DFT results

r2SCAN gives Zn4Y8Ba5O21 (No. 87) (for T = 600 K) a median mean free path of heat carriers of 20 nm, a median speed of heat-carrying phonons of 2.8 km s⁻¹ and a median relaxation time of heat-carrying phonons of 5.0 ps.
r²SCAN+U gives CrDyTeO6 (No. 163) (for T = 300 K) a median mean free path of heat carriers of 57 nm, a median speed of heat-carrying phonons of 2.9 km s⁻¹ and a median relaxation time of heat-carrying phonons of 17 ps.
r2SCAN predicts that MnCu3Se4 (No. 121) (for T = 300 K) has a median mean free path of heat carriers of 59 nm, a median speed of heat-carrying phonons of 1.7 km s⁻¹ and a median relaxation time of heat-carrying phonons of 31 ps.
r2SCAN gives CuCe3GeS7 (No. 173) (for T = 300 K) a median mean free path of heat carriers of 52 nm, a median speed of heat-carrying phonons of 2.4 km s⁻¹ and a median relaxation time of heat-carrying phonons of 17 ps.
r2SCAN gives Al3GaO6 (No. 148) (for T = 300 K) a median mean free path of heat carriers of 95 nm, a median speed of heat-carrying phonons of 5.4 km s⁻¹ and a median relaxation time of heat-carrying phonons of 14 ps.
r2SCAN gives barium zirconium borate (No. 167) (for T = 300 K) a median mean free path of heat carriers of 4.8 nm, a median speed of heat-carrying phonons of 2.2 km s⁻¹ and a median relaxation time of heat-carrying phonons of 2.3 ps.
r2SCAN predicts that Ca4N2S (No. 63) (for T = 600 K) has a median mean free path of heat carriers of 6.0 nm, a median speed of heat-carrying phonons of 3.4 km s⁻¹ and a median relaxation time of heat-carrying phonons of 1.8 ps.
r²SCAN+U gives columbite-type manganese(II) tantalate (for T = 600 K) a median mean free path of heat carriers of 16 nm, a median speed of heat-carrying phonons of 2.5 km s⁻¹ and a median relaxation time of heat-carrying phonons of 5.4 ps.
r2SCAN predicts that PbIn2S4 (Pnma) (at 300 K) has a median mean free path of heat carriers of 3.9 nm, a median speed of heat-carrying phonons of 1.5 km s⁻¹ and a median relaxation time of heat-carrying phonons of 3.1 ps.
r²SCAN+U predicts that Cr2La2BaO7 (No. 139) (for T = 300 K) has a median mean free path of heat carriers of 61 nm, a median speed of heat-carrying phonons of 3.5 km s⁻¹ and a median relaxation time of heat-carrying phonons of 18 ps.
r²SCAN+rVV10 gives GdCsSiS4 (No. 19) (for T = 300 K) a median mean free path of heat carriers of 14 nm, a median speed of heat-carrying phonons of 1.6 km s⁻¹ and a median relaxation time of heat-carrying phonons of 8.7 ps.
r²SCAN+rVV10 gives CuAsO4 (C2/m) (at 300 K) a median mean free path of heat carriers of 60 nm, a median speed of heat-carrying phonons of 4.6 km s⁻¹ and a median relaxation time of heat-carrying phonons of 11 ps.
r²SCAN+rVV10 gives FeIn2TeSe3 (P1) (at 600 K) a median mean free path of heat carriers of 26 nm, a median speed of heat-carrying phonons of 1.8 km s⁻¹ and a median relaxation time of heat-carrying phonons of 14 ps.
r2SCAN predicts that SnAl4O7 (No. 31) (for T = 600 K) has a median mean free path of heat carriers of 34 nm, a median speed of heat-carrying phonons of 2.8 km s⁻¹ and a median relaxation time of heat-carrying phonons of 11 ps.
r²SCAN+U gives Al4CoB2O10 (No. 14) (for T = 300 K) a median mean free path of heat carriers of 51 nm, a median speed of heat-carrying phonons of 5.5 km s⁻¹ and a median relaxation time of heat-carrying phonons of 9.1 ps.
r2SCAN gives rutile magnesium difluoride (for T = 600 K) a median mean free path of heat carriers of 5.8 nm, a median speed of heat-carrying phonons of 3.8 km s⁻¹ and a median relaxation time of heat-carrying phonons of 1.6 ps.
r2SCAN gives Cu2YO4 (No. 15) (for T = 300 K) a median mean free path of heat carriers of 75 nm, a median speed of heat-carrying phonons of 3.4 km s⁻¹ and a median relaxation time of heat-carrying phonons of 20 ps.
r2SCAN predicts that AlZnON (No. 26) (for T = 300 K) has a median mean free path of heat carriers of 180 nm, a median speed of heat-carrying phonons of 4.0 km s⁻¹ and a median relaxation time of heat-carrying phonons of 46 ps.
r2SCAN gives Al2GeO5 (Cmcm) (at 600 K) a median mean free path of heat carriers of 24 nm, a median speed of heat-carrying phonons of 4.5 km s⁻¹ and a median relaxation time of heat-carrying phonons of 4.0 ps.
r2SCAN gives CaCs2H4 (No. 139) (for T = 300 K) a median mean free path of heat carriers of 40 nm, a median speed of heat-carrying phonons of 1.8 km s⁻¹ and a median relaxation time of heat-carrying phonons of 24 ps.
r²SCAN+rVV10 gives diyttrium trichloride (No. 12) (for T = 600 K) a median mean free path of heat carriers of 11 nm, a median speed of heat-carrying phonons of 2.2 km s⁻¹ and a median relaxation time of heat-carrying phonons of 4.7 ps.
r2SCAN gives LiGaRh4O8 (F-43m) (at 600 K) a median mean free path of heat carriers of 82 nm, a median speed of heat-carrying phonons of 3.2 km s⁻¹ and a median relaxation time of heat-carrying phonons of 21 ps.
r2SCAN predicts that stannic sulfide (No. 227) (for T = 600 K) has a median mean free path of heat carriers of 49 nm, a median speed of heat-carrying phonons of 2.2 km s⁻¹ and a median relaxation time of heat-carrying phonons of 15 ps.
r2SCAN gives Mg5Si2O8F2 (No. 14) (for T = 300 K) a median mean free path of heat carriers of 37 nm, a median speed of heat-carrying phonons of 4.5 km s⁻¹ and a median relaxation time of heat-carrying phonons of 7.9 ps.
r2SCAN gives Au2SrF8 (No. 97) (for T = 300 K) a median mean free path of heat carriers of 19 nm, a median speed of heat-carrying phonons of 1.5 km s⁻¹ and a median relaxation time of heat-carrying phonons of 12 ps.
r2SCAN gives tetragonal ZrOS (P4/nmm) (at 300 K) a median mean free path of heat carriers of 19 nm, a median speed of heat-carrying phonons of 3.7 km s⁻¹ and a median relaxation time of heat-carrying phonons of 5.5 ps.
r2SCAN predicts that RhPtAgO4 (No. 74) (for T = 600 K) has a median mean free path of heat carriers of 5.5 nm, a median speed of heat-carrying phonons of 2.1 km s⁻¹ and a median relaxation time of heat-carrying phonons of 2.9 ps.
r²SCAN+rVV10 gives AgAlSnTe4 (I-4) (at 600 K) a median mean free path of heat carriers of 27 nm, a median speed of heat-carrying phonons of 1.5 km s⁻¹ and a median relaxation time of heat-carrying phonons of 17 ps.
r²SCAN+U predicts that TaMnO4 (No. 2) (for T = 600 K) has a median mean free path of heat carriers of 18 nm, a median speed of heat-carrying phonons of 2.8 km s⁻¹ and a median relaxation time of heat-carrying phonons of 5.4 ps.
r2SCAN predicts that Rh3Nb (No. 221) (for T = 300 K) has a median mean free path of heat carriers of 39 nm, a median speed of heat-carrying phonons of 2.1 km s⁻¹ and a median relaxation time of heat-carrying phonons of 20 ps.
r2SCAN predicts that CsCr5S8 (C2/m) (at 600 K) has a median mean free path of heat carriers of 10 nm, a median speed of heat-carrying phonons of 2.5 km s⁻¹ and a median relaxation time of heat-carrying phonons of 4.1 ps.
r²SCAN+rVV10 gives MgGa2I8 (C2/m) (at 300 K) a median mean free path of heat carriers of 8.7 nm, a median speed of heat-carrying phonons of 1.2 km s⁻¹ and a median relaxation time of heat-carrying phonons of 6.7 ps.